Computed values

PBEsol run on BaAs (space group P-62m) finished: formation enthalpy = -1.08 eV/atom
HSE06 run on trigonal Au2MoPd2 (space group P-3m1), (10-10)-oriented surface, 7.2 Å film finished: work function φ = 4.85 eV
PBEsol run on orthorhombic Mg2Ni2Sc3 (space group Cmmm), (110)-oriented surface, 3.6 Å film finished: work function φ = 3.62 eV
r²SCAN run on tetragonal B4InPSb4 (space group I-4), neutral In self-interstitial (In_{i}), 30-atom cell finished: computed energy gap between occupied and unoccupied states = 0.000 eV
r²SCAN run on Sr2CaAg2Al7 (space group C2/m), neutral Sr interstitial, 36-atom cell finished: density of electronic states g(E) within roughly 0.4 eV on either side of the Fermi level = 0.365 states/eV per atom
r²SCAN+rVV10 run on monoclinic FeIr2 (space group C2/c), neutral Ir-site vacancy (V_{Ir}) (next to 4 Fe and 8 Ir), 48-atom cell, Fe-rich (remark: doubtful: it includes the strain energy of another functional's geometry) finished: formation energy E_f = 1.92 eV
r²SCAN+SOC run on monoclinic AuInPd4 (space group C2/m), (100)-oriented surface, 16.8 Å film finished: work function φ = 4.44 eV
PBEsol run on triclinic SbSe2Tl (space group P1), P substitutional on Se (P_{Se}) (site 1 of 8), 1 in 16 finished: ΔE_sub = 1.44 eV
PBE0 run on rhombohedral ordered Cd0.75Zn0.25S0.25Te0.75 (space group R3m), neutral Te self-interstitial (Te_{i}), 32-atom cell finished: computed width of the largest electronic gap close to E_F = 2.046 eV, computed energy gap between occupied and unoccupied states = 2.046 eV
MS-PBEl run on S4Se2Sn3, two-dimensional crystal (remark: doubtful) finished: ionization potential (IP) = 6.40 eV
HSE06 run on HfS6TiZr, two-dimensional crystal finished: ionization potential (IP) = 6.83 eV
PBEsol+DMFT run on monoclinic Ga2GeRh2 (space group C2/m) finished: maximum long-time d-shell magnetic moment in the paramagnetic phase = 0.055 Bohr magnetons, maximum equal-time d-shell moment = 1.169 Bohr magnetons, mass enhancement m*/m = 1.063